Crystal & Space group & Method & Surface energy [J/m2] \\
\hline
Ge1 Lu1(001) surface & Cmcm & PBE & 1.1 \\